Within PBEsol ΔSCF on r2SCAN+rVV10 geometries, a Ga atom (in CH3Ga; bonded to C, and to 3 O of the surface) of the adsorbed product of the step O-H* + O-GaMe2* → (O)2GaMe* + CH4 (earlier: GaMe3 binds at O-H and loses Me as CH4) on non-crystalline InGaZnO4 carrying 6.9 OH per nm² of surface (at a coverage of 0.86/nm²) (remark: not checked against measurements; one small patch, and a learned potential made the glass; the surface is metastable, as it has a lower form; the product may have lower forms) is found to have a core-level Ga 2p3/2 binding-energy shift (relative to Ga bonded to 3 C in gaseous GaMe3) of -1.13 eV.